DFT results

Formula  System  Method  Remark  Shortest distance from the molecule's Hf to the surface's O [Å]  Shortest distance from the molecule's Cl to the surface's Hf [Å]  Shortest distance from the molecule's Hf to an inhibitor's O [Å]  Height of the precursor's Hf above the undisturbed layer's top heavy atom [Å]  Net Bader charge of the adsorbed molecule [e]
amorphous HfO₂ with 6.7 OH per 100 Å² of surface  HfCl4 adsorbed on a full inhibitor layer of phenylphosphonic acid (bound by PhPO3H2 + OH* → PC6H5O3* + H* + H2O; 3.3 per nm²), less one molecule per cell,, 1.19 nm² surface unit cell  r²SCAN+rVV10  one patch of a glass that a learned potential made  2.34  2.68  2.12  -2.7  -0.07